First-principles data

When the (010) surface of ZrTi2Ge (Cmcm) is calculated with r2SCAN+rVV10, the electron work function is 2.98 eV. We ran r2SCAN+rVV10 on the (001) face of tetragonal Sc5Te (P4/mmm, tetragonal) and found that its electron work function is 3.86 eV. We ran r²SCAN on the (101) face of tetragonal AgPd2Mg (I4/mmm, tetragonal) and found that its electron work function is 4.40 eV. We ran r2SCAN+rVV10 on the (021) face of orthorhombic V2ZrC (Cmmm, orthorhombic) and found that its electron work function is 3.96 eV. When the (11-26) face of rhombohedral Zr4O (R-3, rhombohedral) is calculated with r²SCAN, the electron work function is 3.68 eV. When the (211) surface of Ni3Si (Pm-3m) (no spin) is calculated with r²SCAN, the electron work function is 4.80 eV. We ran r²SCAN on the (010) face of monoclinic Ga3CuZr2 (Cm, monoclinic) and found that its electron work function is 4.39 eV. We ran r²SCAN on the (107) face of tetragonal Zn2MnSr2As2O2 (I4/mmm, tetragonal) and found that its electron work function is 2.71 eV. We ran r²SCAN on the (021) face of orthorhombic Co2FeB (Pnma, orthorhombic) and found that its electron work function is 4.61 eV. We ran r²SCAN on the (0001) face of rhombohedral Ni7Th2 (R-3m, rhombohedral) and found that its electron work function is 3.26 eV. When the (21-31) face of hexagonal Al3Hf4 (P6/mmm, hexagonal) is calculated with r²SCAN, the electron work function is 3.97 eV. We ran r²SCAN on the (113) face of monoclinic NiTi3Si3 (C2/m, monoclinic) (without spin polarization) and found that its electron work function is 4.64 eV.